Simulation summary

[RPBE] S_Al substitutional defect at the Σ3 (112)[1-10] symmetric tilt GB in Al3Sc (L1_2), one solute per 1.64 nm² of boundary area (remark: not checked against measurements): segregation energy from a substitutional site in bulk Al3Sc (negative if bound) (most stable site) = -1.26 eV